Crystal; Space group; Case; Theory; Magnetization M [μB per atom]
Cu3Pd4Mn; P4/mmm, #123; -; PBEsol; 0.57
MnCu4ZnInGa; P4mm; 2 + 2 superlattice; EV93; 0.45